DFT results

clean (001)-oriented monoclinic HfO$_2$ surface, surface Hf atom (bonded to 6 O, and to Cl of the adsorbate; 1.1 Å below the adsorbate-free surface's top heavy atom; one of 2 alike) beside intact adsorbed AlCl3, at a coverage of 0.95/nm²
functional: r2SCAN+rVV10
remark: the surface is metastable, as it has a lower form; at best metastable, as a reacted form is lower
Hf-O bond length (min): 1.96 angstrom
longest Hf-O bond distance: 2.51 angstrom
Hf–Cl bond length to the adsorbate: 3.06 angstrom